Simulation summary

r2SCAN run on BaRaCaSeO₆ (F-43m), with the lattice vectors of BaRaCaTeO₆ (remark: without LO-TO splitting) finished: ω_max(Γ) = 637 cm^-1
DD-r2SCANH run on H₅NBr₂ (Imm2), under 4 GPa pressure finished: calculated Eg^dir = 7.680 eV
r2SCAN+D3(BJ) run on SiTe2 (P21/c) finished: a = 6.749 Å, b = 9.149 Å, c = 6.635 Å, mass per unit volume = 4.655 g/cm³, average nearest-neighbour interatomic distance = 2.514 Å, cell angle beta (conventional cell) = 99.40 ° [observed: SiTe2 (CdI2 type, P-3m1): density = 4.39 g/cm³ (pycnometry)]
r2SCAN run on Mg₃Cd₃Se₅Te (P3m1), -2.4% strain applied along the [0001] axis finished: average volume per atom = 28 Å³/atom